r2SCAN+rVV10 with HSE06 band edges run on cubic HfO2(111)/enargite Cu3AsS4(010) junction finished: valence offset (film less substrate) = -2.57 eV, conduction offset (film less substrate) = 1.89 eV
HSE06 + SOC run on Al0.625Ga0.375P/GaP on Al0.25Ga0.75P(001) finished: electron barrier from the first layer into the second = 0.356 eV, hole barrier from the first layer into the second = -0.374 eV, calculated first layer's gap = 2.218 eV, calculated second layer's gap = 2.200 eV
dielectric-dependent PBE0 run on amorphous Hf0.6Ta0.4O1.34N0.57 on Si (remark: a learned potential made the glass; this method failed its lab check) finished: calculated insulator gap = 4.108 eV
HSE06 with r2SCAN's spin-orbit shift run on bilayer with MoTeS on top of HfSe2 finished: calculated lower sheet's gap = 1.132 eV, calculated upper sheet's gap = 1.490 eV
r2SCAN with hybrid band edges run on amorphous AlBO3 on InAs (remark: a learned potential made the glass; this method failed its lab check) finished: electron barrier = 4.861 eV, hole barrier = 3.383 eV
a dielectric-dependent hybrid + SOC run on interface of NaNbO3 with BaxPb1−xTiO3 (x = 0.5) (substrate: Ba0.5Pb0.5TiO3(001)) finished: hole barrier from the first layer into the second = -0.837 eV, calculated first layer's gap = 3.244 eV, calculated second layer's gap = 2.553 eV
HSE06 + SOC run on MgS/In0.375Al0.5625Ga0.0625P on GaAs(110) (remark: this method failed a lab check: barrier for electrons) finished: electron barrier from the first layer into the second = -0.337 eV
r2SCAN+rVV10 run on orthorhombic Ti3B4(001) with a hexagonal Sc5Si3(10-10) overlayer finished: work of separation = 2.79 J/m², shortest distance across = 2.21 Å, contact potential = -0.50 eV
r2SCAN+rVV10 with HSE06 band edges run on I41md NbAs(101) on P-3m1 HfSe2(0001) (remark: this method failed a lab check: a barrier's change between two metals on one substrate) finished: electron barrier = 0.18 eV, hole barrier = 0.82 eV
r2SCAN+rVV10 with HSE06 band edges run on Pm-3m TmMg(110) on F-43m GaSb(110) (remark: this method failed a lab check: a barrier's change between two metals on one substrate; 4f levels left out) finished: electron barrier = 0.37 eV, hole barrier = 0.25 eV
r2SCAN+rVV10 with dielectric-dependent hybrid r2SCAN band edges run on cubic CuBr(110)/tetragonal AlGaAs2(100) [zincblende (110)] junction, fit 3 (remark: this method missed its lab check) finished: valence offset (film less substrate) = -0.80 eV, conduction offset (film less substrate) = 0.02 eV
r2SCAN+rVV10 run on C(111) (diamond structure)–CuZn(110) interface finished: spacing = 2.02 Å
r2SCAN+rVV10 run on P63/mmc Ta2AlC(0001) on P21/m V2O5(001) (remark: this method failed a lab check: work of separation) finished: work of separation = 4.03 J/m²
r2SCAN with HSE06 band edges run on film of WIr on CdSe(10-10) (remark: this method failed its lab check) finished: electron barrier = -0.31 eV, hole barrier = 1.73 eV
r2SCAN with HSE06 band edges run on LaNi3 on AlN(0001) (remark: this method failed its lab check) finished: electron barrier = 2.69 eV, hole barrier = 2.91 eV
HSE06 with r2SCAN's spin-orbit shift run on bilayer with GeS on top of GaS finished: calculated lower sheet's gap = 3.297 eV, calculated upper sheet's gap = 2.380 eV
hybrid DFT (HSE06) run on CoSi2(110) contact to Si(110) with antimony substituted for silicon at the interface, 1.59 x 10^14 cm^-2 (remark: the contact is strongly strained; an idealized interface; the same calculation in r2SCAN failed its lab check) finished: segregation energy (from the interior of Si) = -0.75 eV, segregation energy (from the interior of CoSi2) = -0.84 eV, partition energy (inside CoSi2 less inside Si) = 0.08 eV
a dielectric-dependent hybrid + SOC run on interface of BaTiO3 with Sr0.5Pb0.5Sn0.25Ti0.75O3 (substrate: SrTiO3(001)) (remark: this method failed a lab check: barrier for electrons) finished: electron barrier from the first layer into the second = 0.009 eV
r2SCAN+rVV10 run on RuAl(110) on AlN(10−10) (wurtzite structure) (remark: this method failed its lab check) finished: work of separation = 2.54 J/m², work of adhesion (at most twice the metal's surface energy) = 2.54 J/m², contact angle = 93 degrees
r2SCAN+rVV10 run on cubic AlAs(110) with a tetragonal CuAl2(110) overlayer (remark: this method failed a lab check: work of separation) finished: work of separation = 1.08 J/m²
dielectric-dependent PBE0 run on WSe2 monolayer–a-ZrO2 interface (remark: a learned potential made the glass; this method failed its lab check) finished: calculated insulator gap = 5.448 eV
HSE06 + SOC run on interface of Ge1−xSnx (x = 0.125) with Ge (substrate: Ge(110)) finished: electron barrier from the first layer into the second = 0.185 eV, hole barrier from the first layer into the second = 0.266 eV, calculated first layer's gap = 0.266 eV, calculated second layer's gap = 0.716 eV
r2SCAN+rVV10 with HSE06 band edges run on cubic RuAl(100) contact on cubic Li2S(111) (remark: this method failed a lab check: a barrier's change between two metals on one substrate) finished: electron barrier = 1.29 eV, hole barrier = 3.03 eV
r2SCAN with HSE06 band edges run on film of ScGa2 on Si(110) (remark: this method failed its lab check) finished: electron barrier = 0.37 eV, hole barrier = 0.75 eV